Calculated properties

ωB97M-V/SMD//B3LYP-D4 gives the aqueous-phase oxidation of Ge(OH)$_3$-SiH$_3$ (a cluster representing SiGe) at the Ge-Si bond by the ClO⁻ ion (multistep oxidation in 1 M etchant with 3 extra explicit solvent waters) (remark: this method missed its lab check) an electronic energy of the reactant complex relative to the separated reactants of -48.3 kJ/mol, an electronic energy of the first transition state relative to the separated reactants (Si-O forms) of -45.9 kJ/mol, an electronic energy of the intermediate relative to the separated reactants (with the bond whole) of -53.9 kJ/mol, an electronic energy of the second transition state relative to the separated reactants (Ge-O forms, Ge-Si breaks and O-Cl breaks) of -45.0 kJ/mol and an electronic energy of the product complex relative to the separated reactants of -499.1 kJ/mol. HSE06 at r²SCAN's lattice predicts that a phosphorus–beryllium defect pair (P$_{\mathrm{N}}$–Be$_{\mathrm{i}}$) in gallium(III) nitride (GaN) (q = +2, point group Cs) has a mean distance from Be to 3 N neighbours (for the defect's Be) of 1.700 Å. r²SCAN on r²SCAN+rVV10 geometries gives a Cl atom (bonded to Al of the surface; accepting 2 H bonds from O) of reacted SiH2Cl2 (split into ClH2Si (on O) and Cl (on Al)) on Al$_2$O$_3$(1-102) (α phase, hydroxylated, terminal OH: 4.1 nm⁻², bridging OH: 4.1 nm⁻²) (surface coverage 0.82 nm⁻²) (remark: other products may be lower) a Bader charge of Cl (ground state) of -0.76 e, a Bader charge of Cl (with the core hole, counting its charge) of 0.02 e and an adsorbate's gain of Bader electrons with the core hole (which overstates the charge transfer) of 0.19. r²SCAN with HSE06 band edges gives interstitial C in rhombohedral YOF (R-3m) (remark: a lower state may be missing; the host's gap may be too narrow) a transition level above valence band (-1/-2) of 4.33 eV and a transition level below conduction band (-1/-2) of 2.31 eV. r²SCAN+rVV10 gives a C atom (bonded to 2 H, C and Al, and to Ta of the surface; one of 2 alike) of intact adsorbed AlEt3 on distorted cubic TaN(100) without adsorbates (surface coverage 0.65 nm⁻²) (remark: the thin slab distorts; the surface is metastable, as it has a lower form) a bond length C-H of 1.10 Å, a bond length C-C of 1.53 Å, a bond length C-Al of 2.07 Å, a bond length C-Ta (to the surface) of 2.58 Å and a height above the adsorbate-free surface's top heavy atom of 1.9 Å. DD-PBE0 on HSE06 geometries gives an arsenic–vacancy defect pair (AsGa–VGa) in gallium(III) arsenide (GaAs) (charge -2, spin 1/2, about Cs symmetry, nucleus: Ga with 4 As at 2.45 to 2.46 Å, 6.11 Å from the atom with the most spin, mean of 2 alike) (remark: the isotropic part lacks core polarization) an isotropic ⁶⁹Ga hyperfine coupling a of 60.8 MHz and an axial ⁶⁹Ga hyperfine coupling b (A∥ = a + 2b) of 1.55 MHz. DFT-r2SCAN predicts that an In atom (bonded to 5 O; 3.00 Å from the defect) at an O vacancy holding one H (charge -1; as H on metal; the missing O was bonded to 1 In and 2 Ga; nearest metals Ga at 1.9 Å, Ga at 2.0 Å, In at 2.3 Å, In at 3.0 Å and Zn at 3.5 Å) in a-InGaZnO (In:Ga:Zn = 2:1:1) (remark: not checked against measurements; a learned potential made the glass; it may ionize in a larger cell; metals trap two of the electrons, and in HSE06 such forms are almost never as stable as charge +1; without the cell's charged background, about 0.2 eV higher per unit of positive charge; with the core hole its sign may differ) has an initial-state In 1s binding-energy shift (relative to its element's mean in the defect-free film) of 0.30 eV and an initial-state In 1s binding-energy shift (relative to the same atom without the defect) of -0.09 eV. r²SCAN+rVV10 predicts that the removal of one surface atom as GeF4(g) on initially bare (110)-oriented rutile GeO$_2$ after replacement of 8.4 × 10¹⁴ O atoms/cm² with 2 F per atom removed (1.07 nm^2 surface supercell) (remark: not checked against measurements; an upper bound; sensitive to the slab's thickness) has a removal energy (at the easiest site found, with any ligands taken from the surface) of 1.28 eV. harmonic transition-state theory on optB88-vdW//rev-vdW-DF2 gives the reaction Ti(cyclo[CCHCHCHCH])Cl3* → TiCl3* + cyclo[CCHCHCHCH]* on Si/Ti-terminated C54-TiSi2(131) (axes a < b < c) (remark: the same calculation in rev-vdW-DF2 missed its lab check on barriers; an adsorbate's ring lies on the surface, and has nearly left its metal; close to its periodic image, so may depend on the cell's size; the saddle has no imaginary mode on a rigid slab; the barrier may be too low, as DFT didn't follow the whole path; the saddle is mainly another motion than the bond's breaking) a log10 of the forward rate constant in s⁻¹ (200 °C) of 0.8, a log10 of the forward rate constant in s⁻¹ (300 °C) of 2.9 and a log10 of the forward rate constant in s⁻¹ (400 °C) of 4.4. RPBE gives platinum diffusion in the Rh lattice (remark: the same calculation in r2SCAN missed its lab check) a migration barrier of the pair of substitutional Pt and a vacancy on Rh sites of 1.76 eV. r²SCAN+rVV10 predicts that the etch step (*O)Si(OH)3 + H2O(g) → *OH + Si(OH)4(g) (H2O breaking the last Si-O back bond, with a neighbouring group of the surface as the proton's relay; once the site has reacted with 2 H2O) on Si$_2$N$_2$O (amorphous, surface groups per nm²: 1.7 NH$_2$, 3.4 OH, 3.4 NH) (Si site, reactant r(Si-O) = 1.62, 1.63, 1.63, 1.68 Å, rupture of the 1.68 Å bond, A$_{cell}$ = 1.18 nm²) (remark: one patch of a glass that a learned potential made; one site of one small amorphous model; the surface is metastable, as it has a lower form) has a zero-point correction to the adsorption energy before reaction of 0.09 eV. DFT-PBEsol gives zinc blende GaN with Be on 8.33% of the cation sites and Hf on 8.33% of the cation sites (stress-free, one quasi-random Ga40Be4Hf4N48 cell) (remark: not checked against measurements) an energy relative to the wurtzite phase of 5.3 meV per formula unit. DFT-r2SCAN gives InGaZnO4 (R3m) with Sb on 11.1% of the Ga sites (1.4×10²¹ cm⁻³) (crystal with Ga and Zn in separate layers, periodic array of neutral dopants, at the undoped r2SCAN lattice, a competing form, site symmetry 1) (remark: not checked against measurements) an energy relative to the preferred form with site symmetry m of 0.01 eV, a mean nearest-neighbor distance of Sb of 2.245 Å, a shortest nearest-neighbor distance of Sb of 1.991 Å, a longest nearest-neighbor distance of Sb of 3.055 Å and a displacement of Sb from the lattice site of 0.35 Å. ωB97M-V/SMD//B3LYP-D4 with no outer waters predicts that [Zr(C$_2$H$_4$NO$_2$)(OH)$_2$(H$_2$O)$_3$]⁺(aq) (pentagonal bipyramidal, singlet, ligand bound by 1 amine N and 1 carboxyl O; ligand, in any protonation state: glycinate) has a Wiberg bond order from Zr to the ligand's carboxyl O of 0.53, a Wiberg bond order from Zr to the ligand's amine N of 0.39, a Wiberg bond order from Zr to hydroxide of 0.88, a lowest Wiberg bond order from Zr to water of 0.30 and a highest Wiberg bond order from Zr to water of 0.35. DFT-r2SCAN gives Sn at the Σ5 (310)[001] symmetric tilt grain boundary in fcc Au (substituting for Au 1.3 Å from the boundary plane, one solute atom per 0.54 nm²) (remark: this method missed its lab check) a segregation energy from a substitutional site in bulk Au (negative if bound) of -0.59 eV. r²SCAN on r²SCAN+rVV10 geometries predicts that the reaction Hf-O + H2 → Hf-H + H-O of one molecule with one Hf-O bond in amorphous La2Hf2O7 (at the bond with the lowest transition state found) (remark: barely checked against measurements; a learned potential made the glass; probably about 0.2 eV too low, to judge by coupled cluster on molecules; the search is unsure in glasses with a metal; the molecule may have easier ways to react) has an activation barrier (from the molecule's lowest state beside the bond) of 0.12 eV.